At the DFT-r2SCAN level, CuPdTe2 (space group C2/m) shows a width of hyperbolic range of 0.00 eV and a mean interband ε2 from 800 to 2500 nm of 36. At the r2SCAN+U level, SrV2SbO8 (space group C2/m, No. 12) shows a width of hyperbolic range of 0.49 eV and a mean interband ε2 from 800 to 2500 nm of 2.7. At the DFT-r2SCAN level, La2Al7 (space group P-3m1, No. 164) shows a width of hyperbolic range of 0.00 eV and a mean interband ε2 from 800 to 2500 nm of 52. At the DFT-r2SCAN level, LaMgZr2 (space group P4mm, No. 99) shows a width of hyperbolic range of 0.00 eV and a mean interband ε2 from 800 to 2500 nm of 51. According to DFT-r2SCAN, Y6MgRu5 (space group Immm) has a width of hyperbolic range of 0.00 eV and a mean interband ε2 from 800 to 2500 nm of 37. At the DFT-r2SCAN level, LaY2Cu3 (space group P4/mmm, No. 123) shows a width of hyperbolic range of 0.00 eV and a mean interband ε2 from 800 to 2500 nm of 30. According to DFT-r2SCAN, HoPtGa (space group Pnma, No. 62) has a width of hyperbolic range of 0.00 eV and a mean interband ε2 from 800 to 2500 nm of 39. According to DFT-r2SCAN, Mg3InSn (space group P21/m, No. 11) has a width of hyperbolic range of 0.00 eV and a mean interband ε2 from 800 to 2500 nm of 79.